Computed values

* CoMoAs<sub>2</sub> (space group P6<sub>3</sub>/mmc), (10-10) surface plane, d<sub>slab</sub> = 8.9 Å: r2SCAN+rVV10 (remark: doubtful: it includes the strain energy of another functional's geometry) surface energy per unit area 2.0 J/m^2
* Zr<sub>3</sub>Fe<sub>2</sub>Ir (space group P4/mmm), (110) surface plane, d<sub>slab</sub> = 4.5 Å: PBEsol+DMFT calculated band gap 0.0 eV
* Au<sub>4</sub>Ag<sub>5</sub>InSn<sub>2</sub> (space group P3m1), neutral point defect Sn<sub>In</sub>, vs. pure elements, 48 atoms/cell: DFT-PBEsol energy of formation 0.1 eV
* Mg<sub>2</sub>Pd<sub>3</sub>Zn<sub>4</sub> (space group C2/m), (100) surface plane, d<sub>slab</sub> = 8.3 Å: DFT-r2SCAN surface energy per unit area 1.4 J/m^2